Computed values

[PBE+D3(BJ)] WMoS2Se2 (P3m1): mean electron mass = 0.55 electron masses
[DFT-PBE] scheelite-type bismuth arsenate, -2% isotropic strain within the (001) plane: mean electron mass = 0.60 electron masses
[PBE+D3] GeSi4C7 (P-6, #174), [11-20]–[1-100] shear strain: +1.5% (remark: doubtful: the gap is so narrow that the bands may be inverted): mean electron mass = 0.06 electron masses
[GLLB-SC] Sn2PbSeTe2 (P21/m) (remark: doubtful): mean electron mass = 0.14 electron masses
[DFT (LDA)] Sr2TiSnO6 (I4/m, #87): mean electron mass = 0.58 electron masses
[PBE+D3(BJ)] 1T-HfS2 (P-3m1), -2% uniaxial strain along [1-100]: mean electron mass = 0.49 electron masses
[optB86b-vdW] aluminum niobate (AlNbO4) (P-4m2, #115), at 5 GPa (remark: doubtful): mean electron mass = 0.72 electron masses
[PBEsol+D3] BrF3 (Cmc21), +2% uniaxial strain along [001]: mean electron mass = 1.64 electron masses
[DFT-PBE] ZrSi5C6 (P3m1, #156): mean electron mass = 0.77 electron masses
[PBE+D3(BJ)] LiAgS (F-43m, #216): mean electron mass = 0.13 electron masses
[optB88-vdW] Li2TaVO6 (R3), +3% uniaxial strain along [0001], other dimensions held (remark: doubtful): mean electron mass = 2.53 electron masses
[rev-vdW-DF2] Sc2Ge2Te5 (P-3m1): mean electron mass = 0.50 electron masses
[DFT (LDA)] Al5P2As3 (R3m, #160): mean electron mass = 0.32 electron masses
[DFT-PBE] Cd2Zn6S6TeSe (Pm, #6): mean electron mass = 0.14 electron masses
[DFT (LDA)] SrMg2SnH8 (P-3m1, #164): mean electron mass = 0.29 electron masses
[DFT-PBEsol] hafnium germanate (HfGeO4) (P21/c, #14): mean electron mass = 0.41 electron masses
[DFT (LDA)] In2ClI (Amm2, #38), +2.4% isotropic strain within the (001) plane (remark: doubtful: the k-points may have missed a band edge, or a crossing of bands): mean electron mass = 0.31 electron masses
[PBE+D3(BJ)] Zn8S5Se3 (P3m1, #156): mean electron mass = 0.15 electron masses
[DFT-PBEsol] Sn2AsF (Pmn21, #31) (remark: doubtful: the gap is so narrow that the bands may be inverted): mean electron mass = 0.22 electron masses
[DFT-r2SCAN] Sc2GaAlO6 (R3, #146) (remark: doubtful): mean electron mass = 2.80 electron masses
[PBE+D3] SiO2 (P6222), +1% uniaxial strain along [0001], other dimensions held: mean electron mass = 0.52 electron masses [experiment: SiO2 (amorphous): electron mass = 0.5 m_e (film, tunnelling effective mass, thermally grown thin oxide, Fowler-Nordheim tunnelling)]
[DFT (LDA)] CdInAlO4 (R3m, #160), +1.5% isotropic strain within the (0001) plane: mean electron mass = 0.22 electron masses
[DFT-PBEsol] Cd2InGa3O8 (R-3m, #166): mean electron mass = 0.18 electron masses
[r2SCAN+D3(BJ)] hexagonal La2O3 (P-3m1), +2% uniaxial strain along [0001], other dimensions held (remark: doubtful): mean electron mass = 1.37 electron masses